Simulation summary

Crystal; Space group; Method; Remark; Result
C₄O₂S₄; P2₁/c; r²SCAN+D4; -; "Raman shift of the strongest line above 50 cm⁻¹ 53 1/cm; differential Raman cross-section per unit volume of the most intense peak above 50 cm⁻¹ 482.7 10⁻⁹ per cm and steradian; total Raman dS/dΩ (non-LO modes with ω > 50 cm⁻¹) 2463.3 10⁻⁹ per cm and steradian; area of the most intense Raman band as a percentage of the total spectral area 20 %; frequency of the highest optical mode at q = 0 neglecting LO–TO splitting 1709 1/cm"
KBe₂(BO₃)F₂; R32; r²SCAN+rVV10; -; "Raman shift of the strongest line above 50 cm⁻¹ 348 1/cm; differential Raman cross-section per unit volume of the most intense peak above 50 cm⁻¹ 7.6 10⁻⁹ per cm and steradian; total Raman dS/dΩ (non-LO modes with ω > 50 cm⁻¹) 21.3 10⁻⁹ per cm and steradian; area of the most intense Raman band as a percentage of the total spectral area 36 %; frequency of the highest optical mode at q = 0 neglecting LO–TO splitting 1312 1/cm"
(S₂Cl₂)(POCl₃); P1; r²SCAN+D4; -; "Raman shift of the strongest line above 50 cm⁻¹ 120 1/cm; differential Raman cross-section per unit volume of the most intense peak above 50 cm⁻¹ 296.3 10⁻⁹ per cm and steradian; total Raman dS/dΩ (non-LO modes with ω > 50 cm⁻¹) 1892.9 10⁻⁹ per cm and steradian; area of the strongest Raman peak normalized to the total area above 50 cm⁻¹ (LO phonons omitted) 16 %; frequency of the highest optical mode at q = 0 neglecting LO–TO splitting 1279 1/cm"
lithium samarium sulfide (LiSmS₂); P6₃mc; vdW-DF-cx; -; "Raman shift of the strongest line above 50 cm⁻¹ 271 1/cm; frequency of the highest optical mode at q = 0 neglecting LO–TO splitting 380 1/cm"
BiO2; C2/c; r²SCAN+D4; -; "Raman shift of the strongest line above 50 cm⁻¹ 596 1/cm; differential Raman cross-section per unit volume of the most intense peak above 50 cm⁻¹ 15664.4 10⁻⁹ per cm and steradian; total Raman dS/dΩ (non-LO modes with ω > 50 cm⁻¹) 31887.5 10⁻⁹ per cm and steradian; area of the strongest Raman peak normalized to the total area above 50 cm⁻¹ (LO phonons omitted) 49 %; frequency of the highest optical mode at q = 0 neglecting LO–TO splitting 596 1/cm"
Li₂Ti₂WOF₁₄; I4₁/a; r²SCAN+rVV10; with a line 91% as strong at 629 cm⁻¹; Raman shift of the strongest line above 50 cm⁻¹ 995 1/cm
sodium tantalum oxide (NaTaO₃); R3̄; r²SCAN; -; "Raman shift of the strongest line above 50 cm⁻¹ 732 1/cm; differential Raman cross-section per unit volume of the most intense peak above 50 cm⁻¹ 194.4 10⁻⁹ per cm and steradian; total Raman dS/dΩ (non-LO modes with ω > 50 cm⁻¹) 444.5 10⁻⁹ per cm and steradian; area of the strongest Raman peak normalized to the total area above 50 cm⁻¹ (LO phonons omitted) 44 %; frequency of the highest optical mode at q = 0 neglecting LO–TO splitting 797 1/cm"
ordered Ba₀.₅Sr₀.₅Be₂P₂; Cmmm; r²SCAN; -; "Raman shift of the strongest line above 50 cm⁻¹ 422 1/cm; differential Raman cross-section per unit volume of the most intense peak above 50 cm⁻¹ 4042.9 10⁻⁹ per cm and steradian; total Raman dS/dΩ (non-LO modes with ω > 50 cm⁻¹) 8007.5 10⁻⁹ per cm and steradian; area of the most intense Raman band as a percentage of the total spectral area 50 %; frequency of the highest optical mode at q = 0 neglecting LO–TO splitting 579 1/cm"
Cs₂As₄O₇; C2; r²SCAN; -; "Raman shift of the strongest line above 50 cm⁻¹ 832 1/cm; differential Raman cross-section per unit volume of the most intense peak above 50 cm⁻¹ 70.5 10⁻⁹ per cm and steradian; total Raman dS/dΩ (non-LO modes with ω > 50 cm⁻¹) 500.7 10⁻⁹ per cm and steradian; area of the strongest Raman peak normalized to the total area above 50 cm⁻¹ (LO phonons omitted) 14 %; frequency of the highest optical mode at q = 0 neglecting LO–TO splitting 832 1/cm"